Computed values

Q: What does rSCAN give for a (001)-oriented surface of rock-salt lead monoselenide (9.4-Å-thick slab)?
A: The specific surface energy is 0.28 J m-2.

Q: What does PET-OMat-S (machine-learned potential) give for a (10-11)-oriented surface of tellurium-I (9.6-Å-thick slab)?
A: The specific surface energy is 0.09 J m-2.

Q: What does RPBE give for a (11-20)-oriented surface of A-type yttrium sesquioxide (7.3-Å-thick slab)?
A: The specific surface energy is 1.24 J m-2.
In the lab, Y2O3 (cubic, Ia-3) shows a mean surface energy of 1.66 J/m² (surface enthalpy).

Task: estimate the DFT-PBEsol result for the (100) surface of Ru2CuAl6 [C2/m] (4.2 Å film).
Answer: specific surface energy 1.68 J m-2

Task: estimate the SevenNet-0 (machine-learned potential) result for the (10-10) surface of Zr3CN2 [P-3m1] (5.6 Å film).
Answer: specific surface energy 2.23 J m-2

Q: What does DFT-PBE give for the (001) surface of W2Re [Fmmm] (13.3 Å film) (remark: doubtful: it includes the strain energy of another functional's geometry)?
A: The specific surface energy is 3.30 J m-2.

Q: What does DFT (LDA) give for the (11-20) surface of Zn2SSe [P3m1] (7.7 Å film)?
A: The specific surface energy is 0.53 J m-2.

Q: What does SevenNet-0 (machine-learned potential) give for a (100)-oriented surface of orthorhombic magnesium germanium nitride (13.7-Å-thick slab)?
A: The specific surface energy is 1.57 J m-2.

Q: What does DFT (r2SCAN) give for a (10-10)-oriented surface of MgZn2-type BaMg2 (17.0-Å-thick slab)?
A: The specific surface energy is 0.48 J m-2.

Task: estimate the PET-OMat-S (machine-learned potential) result for a (010)-oriented surface of HfZrWN3 [Imm2] (8.9-Å-thick slab).
Answer: specific surface energy 0.97 J m-2

Task: estimate the DFT (r2SCAN) result for a (001)-oriented surface of TiGeSi [C2/c] (6.5-Å-thick slab) (remark: doubtful: it includes the strain energy of another functional's geometry).
Answer: specific surface energy 1.80 J m-2

Q: What does PET-MAD-S 1.6+D3(BJ) (machine-learned potential) give for a (311)-oriented surface of calcium dichloride (CaCl2) [Fm-3m] (10.0-Å-thick slab)?
A: The specific surface energy is 0.42 J m-2.

Task: estimate the DFT-PBEsol result for a (010)-oriented surface of Sc2In3AlN6 [C2/m] (4.8-Å-thick slab).
Answer: specific surface energy 2.11 J m-2

Task: estimate the PET-OMat-S (machine-learned potential) result for a (100)-oriented surface of hafnium silicon selenide (HfSiSe) [P4/nmm] (3.6-Å-thick slab).
Answer: specific surface energy 0.99 J m-2

Q: What does DFT-PBE give for a (110)-oriented surface of cubic boron monoarsenide [F-43m] (15.3-Å-thick slab)?
A: The specific surface energy is 1.47 J m-2.

Q: What does SevenNet-0 (machine-learned potential) give for a (110)-oriented surface of ordered Sn0.5Si0.5O2 [C2221] (5.1-Å-thick slab)?
A: The specific surface energy is 0.37 J m-2.

Q: What does DFT-PBE give for the (100) surface of Hf2Zr2AuCu [C2/m] (16.9 Å film) (remark: doubtful: it includes the strain energy of another functional's geometry)?
A: The specific surface energy is 2.30 J m-2.

Q: What does DFT-PBE give for a (100)-oriented surface of HfZrTi2O8 [I-4m2] (6.8-Å-thick slab)?
A: The specific surface energy is 0.65 J m-2.

Q: What does PET-OMat-S+D3(BJ) (machine-learned potential) give for a (001)-oriented surface of titanium(IV) oxide-II (9.8-Å-thick slab)?
A: The specific surface energy is 1.36 J m-2.
When TiO2 (rutile, P42/mnm) is measured, the mean surface energy is 2.2 J/m² (calorimetry).

Task: estimate the DFT-PBEsol result for a (010)-oriented surface of InGaAlAs3 [Imm2] (10.3-Å-thick slab).
Answer: specific surface energy 0.67 J m-2

Q: What does SevenNet-0 (machine-learned potential) give for the (11-20) surface of Pb4SnS2Se3 [R-3m] (4.3 Å film)?
A: The specific surface energy is 0.14 J m-2.

Task: estimate the DFT-PBEsol result for a (110)-oriented surface of delta-titanium(II) hydride [Fm-3m] (9.3-Å-thick slab).
Answer: specific surface energy 1.93 J m-2

Q: What does DFT-PBEsol give for the (010) surface of InGa4PSb4 [Cm] (8.6 Å film)?
A: The specific surface energy is 0.52 J m-2.

Task: estimate the DFT-PBEsol result for a (11-20)-oriented surface of Ga3AsSb2 [P3m1] (4.2-Å-thick slab).
Answer: specific surface energy 0.47 J m-2